## a-In-Zn-O (cation ratio In:Zn = 1:5), Zn atom (bonded to 5 O; 3.80 Å from the defect) at interstitial H (charge -1; as H on metal; nearest metals Zn at 1.6 Å, Zn at 1.7 Å, Zn at 2.9 Å, Zn at 3.2 Å and Zn at 3.2 Å)
HSE06 on r²SCAN geometries results
remark: such values missed their lab check; a learned potential made the glass; usually not the lowest form at this charge; includes a lasting rearrangement of the glass
⁶⁷Zn quadrupolar coupling constant C_Q: 27.5 MHz

## a-Ga-Zn-O (cation ratio Ga:Zn = 1:5), Zn atom (bonded to 4 O; to 5 O without the defect; 3.90 Å from the defect) at an O vacancy (charge 0; the missing O was bonded to 4 Zn; nearest metals Zn at 1.5 Å, Zn at 1.7 Å, Zn at 2.4 Å, Zn at 2.9 Å and Zn at 3.0 Å)
r²SCAN results
remark: such values missed their lab check; a learned potential made the glass; includes a lasting rearrangement of the glass; the sign means little, as η is near 1
⁶⁷Zn quadrupolar coupling constant C_Q: 23.4 MHz
EFG asymmetry parameter η: 0.97